DFT (r2SCAN) gives LiMg2In (No. 123) an energy of formation of -0.18 eV/atom.

hybrid DFT (HSE06) gives CaSn2N2 (No. 164) a calculated least direct gap of 1.90 eV.